Calculated properties

compound & case & theory & remark & excess specific resistance relative to the clean boundary [fΩ m²] & RA product [fΩ m²] & average electron reflection coefficient [%] & areal Landauer conductance [×10¹⁵ S/m²] \\
\hline
tungsten at the Σ19 (331)[1-10] symmetric tilt grain boundary in fcc copper & substitutional solute on the Cu site, 0.9 atoms nm⁻² & LAK + Landauer transport & the same calculation in r2SCAN missed its lab check on pure metals' clean boundaries; may not be converged & 0.284 & 0.547 & 38.7 & 0.7068 \\